DFT results

The etch step CF3I(g) → CF3 (on 1 O) + I (on 2 Ga), with the surface's Ga-O formed, and Ga-O and Ga-O parted (CF3I breaking its C-I bond) on bare β-Ga2O3(010) (1.37 nm² cell) was studied in r2SCAN+rVV10 (remark: the surface is metastable, as it has a lower form), where its iodine–carbon separation in the transition state for the bond that breaks equals 2.87 Å.